First-principles data

When electrons in ilmenite-type ZnSiO3 in R-3 is calculated with HSE06 + spin-orbit coupling, the Seebeck coefficient at room temperature and a carrier concentration of 1e+18 cm⁻³ is -364 μV K⁻¹, the Seebeck coefficient at room temperature and a carrier concentration of 1e+19 cm⁻³ is -177 μV K⁻¹ and the Seebeck coefficient at room temperature and a carrier concentration of 1e+20 cm⁻³ is -51 μV K⁻¹. We ran HSE06 + spin-orbit coupling on electrons in monoclinic diselenium pentoxide (Se2O5) in P21/c and found that its Seebeck coefficient at room temperature and a carrier concentration of 1e+18 cm⁻³ is -662 μV K⁻¹, its Seebeck coefficient at room temperature and a carrier concentration of 1e+19 cm⁻³ is -464 μV K⁻¹, its Seebeck coefficient at room temperature and a carrier concentration of 1e+20 cm⁻³ is -270 μV K⁻¹ and its Seebeck coefficient at room temperature and a carrier concentration of 1e+21 cm⁻³ is -97 μV K⁻¹. We ran HSE06 + spin-orbit coupling on electrons in monoclinic Sr2SiSe2S2 in P21/m and found that its Seebeck coefficient at room temperature and a carrier concentration of 1e+18 cm⁻³ is -492 μV K⁻¹, its Seebeck coefficient at room temperature and a carrier concentration of 1e+19 cm⁻³ is -296 μV K⁻¹, its Seebeck coefficient at room temperature and a carrier concentration of 1e+20 cm⁻³ is -119 μV K⁻¹ and its Seebeck coefficient at room temperature and a carrier concentration of 1e+21 cm⁻³ is -46 μV K⁻¹. When holes in permingeatite (Cu3SbSe4) is calculated with HSE06 + spin-orbit coupling, the Seebeck coefficient at room temperature and a carrier concentration of 1e+18 cm⁻³ is -9 μV K⁻¹, the Seebeck coefficient at room temperature and a carrier concentration of 1e+19 cm⁻³ is -4 μV K⁻¹, the Seebeck coefficient at room temperature and a carrier concentration of 1e+20 cm⁻³ is 48 μV K⁻¹ and the Seebeck coefficient at room temperature and a carrier concentration of 1e+21 cm⁻³ is 47 μV K⁻¹. We ran HSE06 + spin-orbit coupling on holes in trigonal LaRhTeO6 in P-31c (remark: The holes are so heavy that they may hop rather than move in bands, which the calculation assumes) and found that its Seebeck coefficient at room temperature and a carrier concentration of 1e+18 cm⁻³ is 819 μV K⁻¹, its Seebeck coefficient at room temperature and a carrier concentration of 1e+19 cm⁻³ is 621 μV K⁻¹, its Seebeck coefficient at room temperature and a carrier concentration of 1e+20 cm⁻³ is 423 μV K⁻¹ and its Seebeck coefficient at room temperature and a carrier concentration of 1e+21 cm⁻³ is 224 μV K⁻¹. We ran r2SCAN + spin-orbit coupling on electrons in TbS2 in P21/c (remark: The undoped crystal's own electrons and holes change the coefficient by 10 μV/K or more up to 10¹⁸ per cm³ at 600 K and up to 10¹⁹ at 900 K, and the second set's often at heavier doping and lower temperature too. Those values hang on the gap, and on giving electrons and holes the same relaxation time. r2SCAN usually makes a gap too narrow. In the DFT code and without spin-orbit coupling, HSE06 gives these bands a gap of 1.06 eV) and found that its Seebeck coefficient at room temperature and a carrier concentration of 1e+18 cm⁻³ is -371 μV K⁻¹, its Seebeck coefficient at room temperature and a carrier concentration of 1e+19 cm⁻³ is -183 μV K⁻¹ and its Seebeck coefficient at room temperature and a carrier concentration of 1e+20 cm⁻³ is -53 μV K⁻¹. When holes in hexagonal Ba2Ag2AsP in P-6m2 is calculated with r2SCAN + spin-orbit coupling (remark: The undoped crystal's own electrons and holes change the coefficient by 10 μV/K or more up to 10¹⁸ per cm³ at 600 K and up to 10¹⁹ at 900 K, and the second set's often at heavier doping and lower temperature too. Those values hang on the gap, and on giving electrons and holes the same relaxation time. r2SCAN usually makes a gap too narrow. HSE06 gives these bands a gap of 0.74 eV), the Seebeck coefficient at room temperature and a carrier concentration of 1e+18 cm⁻³ is 355 μV K⁻¹, the Seebeck coefficient at room temperature and a carrier concentration of 1e+19 cm⁻³ is 189 μV K⁻¹ and the Seebeck coefficient at room temperature and a carrier concentration of 1e+20 cm⁻³ is 65 μV K⁻¹. When electrons in triclinic Cs2Mg(H2P2O7)2·2H2O in P-1 is calculated with HSE06 + spin-orbit coupling, the Seebeck coefficient at room temperature and a carrier concentration of 1e+18 cm⁻³ is -403 μV K⁻¹, the Seebeck coefficient at room temperature and a carrier concentration of 1e+19 cm⁻³ is -212 μV K⁻¹ and the Seebeck coefficient at room temperature and a carrier concentration of 1e+20 cm⁻³ is -68 μV K⁻¹. When electrons in CuGaSeS in Cc is calculated with HSE06 + spin-orbit coupling, the Seebeck coefficient at room temperature and a carrier concentration of 1e+18 cm⁻³ is -257 μV K⁻¹, the Seebeck coefficient at room temperature and a carrier concentration of 1e+19 cm⁻³ is -97 μV K⁻¹ and the Seebeck coefficient at room temperature and a carrier concentration of 1e+20 cm⁻³ is -26 μV K⁻¹. When holes in trigonal CaMg2P2 in P-3m1 is calculated with r2SCAN + spin-orbit coupling, the Seebeck coefficient at room temperature and a carrier concentration of 1e+18 cm⁻³ is 434 μV K⁻¹, the Seebeck coefficient at room temperature and a carrier concentration of 1e+19 cm⁻³ is 244 μV K⁻¹, the Seebeck coefficient at room temperature and a carrier concentration of 1e+20 cm⁻³ is 107 μV K⁻¹ and the Seebeck coefficient at room temperature and a carrier concentration of 1e+21 cm⁻³ is 50 μV K⁻¹. When electrons in orthorhombic hafnium oxide phosphate (Hf2O(PO4)2) in Cmce is calculated with r2SCAN + spin-orbit coupling, the Seebeck coefficient at room temperature and a carrier concentration of 1e+18 cm⁻³ is -690 μV K⁻¹, the Seebeck coefficient at room temperature and a carrier concentration of 1e+19 cm⁻³ is -492 μV K⁻¹, the Seebeck coefficient at room temperature and a carrier concentration of 1e+20 cm⁻³ is -294 μV K⁻¹ and the Seebeck coefficient at room temperature and a carrier concentration of 1e+21 cm⁻³ is -104 μV K⁻¹. We ran r2SCAN + spin-orbit coupling on holes in triclinic Na2B2O4(OH)4·6H2O in P-1 (remark: The holes are so heavy that they may hop rather than move in bands, which the calculation assumes) and found that its Seebeck coefficient at room temperature and a carrier concentration of 1e+18 cm⁻³ is 756 μV K⁻¹, its Seebeck coefficient at room temperature and a carrier concentration of 1e+19 cm⁻³ is 558 μV K⁻¹, its Seebeck coefficient at room temperature and a carrier concentration of 1e+20 cm⁻³ is 359 μV K⁻¹ and its Seebeck coefficient at room temperature and a carrier concentration of 1e+21 cm⁻³ is 154 μV K⁻¹.